Calculated properties

[r²SCAN] interstitial O in a stack of a-SiO2 between W(110) electrodes, O-enriched by 1.8 per nm², interface 2, 2.0 Å from the electrode's surface plane, 8.8×10¹³ /cm² (remark: one site in one model): Bader electrons gained by the electrode from the defect = -0.29, distance from the O atom to its nearest bonded neighbour, Si = 1.6 Å, charge state of the O atom by Bader charge partitioning = -1.46 e